First-principles data

According to r2SCAN+rVV10, a T-phase (P42/nmc) ZrO2 (100) film with 8 layers of metal ions and vacuum on both sides (1 O removed from each face of the 37 Å² slab cell with 2 Cl added for each one, indexed using cell edges of 3.6, 3.6 and 5.2 Å) (remark: not checked against measurements) has a longitudinal surface stress along the 5.20 Å edge of the surface cell (negative if compressive) of -0.59 N/m, a surface stress σs perpendicular to the 5.20 Å cell vector (negative if compressive) of 1.72 N/m and a surface shear stress magnitude along the 5.20 Å cell vector of 0.07 N/m.

At the r2SCAN+rVV10 level, a free-standing (11-20) film of 14 cation layers cut from wurtzite (P63mc) ZnO (bare) (remark: not checked against measurements) shows a longitudinal surface stress along the 5.20 Å edge of the surface cell (negative if compressive) of -1.01 N/m, a surface stress σs perpendicular to the 5.20 Å cell vector (negative if compressive) of -0.49 N/m and a surface shear stress magnitude along the 5.20 Å cell vector of 0.00 N/m.